| Crystal | Case | Functional | Remark | Result |
|---|---|---|---|---|
| Mo(CO)₅⁻ formation by DEA to Mo(CO)₅·THF with loss of THF in the gas phase | thf: tetrahydrofuran | r²SCAN-D4//ωB97X-D3(BJ) | not checked against measurements | thermodynamic threshold (T = 0 K) -1.01 eV |
| bilayer of GaSe-type Ga2SSe (S-Ga-Ga-Se from the bottom) on GaSe-type Ga2SSe (Se-Ga-Ga-S from the bottom) midway between AbbA BccB and AbbA CaaC stacking | sites lettered from the bottom, anions in capitals | r²SCAN+rVV10 | not checked against measurements | energy difference ΔE from the AbbA BccB stacking order 15.24 meV per unit cell; distance from the top atomic plane of the lower layer to the bottom atomic plane of the upper layer 3.279 Å |
| amorphous indium gallium zinc oxide with an atomic ratio of In:Ga:Zn = 5:1:6 | Ga atom (bonded to 4 O; 3.88 Å from the defect) at an O vacancy with one H 2.6 Å away (charge -1; as H on metal; the missing O was bonded to 2 In and 2 Zn; the metals nearest to the vacant site are In at 1.6 Å, In at 1.9 Å, Zn at 2.6 Å, Zn at 2.7 Å and Zn at 2.9 Å) | LAK on r²SCAN geometries | such values missed their lab check; a learned potential made the glass; it may ionize in a larger cell; metals trap two of the electrons, and in HSE06 such forms are almost never as stable as charge +1 | ⁷¹Ga C_Q 20.7 MHz |
| one Ta atom on free-standing pristine monolayer 1H-WSe₂, at 4% biaxial tension | - | HSE06+rVV10 on r²SCAN+rVV10 geometries | not checked against measurements; may not be converged; a trap on the path costs more to leave | penetration barrier through the sheet from the landing site 0.56 eV |